Calculated properties

- Cd6 O8 Tc1 (space group Fm-3m, cubic): r2SCAN meta-GGA elastic shear modulus 48 GPa, modulus of elasticity 128 GPa